Simulation summary

| Compound | Symmetry | System | Method | Remark | Result |
|---|---|---|---|---|---|
| hexagonal WN | P-6m2 | +2% biaxial strain in the (10-10) plane, other dimensions held | r²SCAN | - | frequency of the lowest Γ-point optical mode (negative values denote imaginary frequencies) 409.0 cm⁻¹ |
| TaW2Mo5 intermetallic | I4/mmm | - | HSE | - | calculated band gap 0.0 eV |
| Be2TeSe | Cmmm | - | GFN1-xTB (tight binding) | - | mean atomic volume 20 Å^3/atom |
| TiPt3In2 intermetallic | P4/mmm | - | MACE-MPA-0 (machine-learned potential) | doubtful: it relaxed to a cell whose proportions differ from the given one's by over 8% | frequency of the lowest Γ-point optical mode (negative values denote imaginary frequencies) 54.38 cm⁻¹ |
| K4Br2IClF4 | Amm2 | - | PBEsol+D3 | - | calculated band gap 1.8 eV |
| titanium tin sulfide (TiSnS4) | I-4 | - | HSE | - | calculated minimum direct energy gap 2.260 eV |
| cesium yttrium sulfide (CsYS2) | P63/mmc | - | r²SCAN | without LO-TO splitting | highest Γ-point phonon frequency 309 cm⁻¹ |
| In3Ga5Se5S3 | P3m1 | at 4 GPa | LAK | - | calculated band gap 1.4 eV |
| Te2AsPI2 | Pm | - | HSE06+D3 | - | maximum zone-centre phonon frequency ω_max of the modelled cell 299.0 cm⁻¹; mixing enthalpy with respect to P3m1 TeAsI and P3m1 TePI -2.517 meV/atom |
| RbYSTe | R3m | - | r²SCAN | - | frequency of the lowest Γ-point optical mode (negative values denote imaginary frequencies) 69.60 cm⁻¹; orientationally averaged electronic relative permittivity εr,∞ 5.288; polarization-averaged long-wavelength refractive index 2.300; birefringence n∥ − n⊥ relative to the optic axis -0.338 |
| lanthanum palladium silicide (LaPd2Si) | R-3m | on the lattice of LaPd2Ga | HSE | - | density of states N(E) averaged over approximately EF ± 0.2 eV 0.522 states/eV per atom; average vF 5.787 10⁵ m/s |
| magnesium zinc oxide (MgZn2O3) | P3m1 | at 15 GPa | vdW-DF-C09 | - | mean atomic volume 11 Å^3/atom |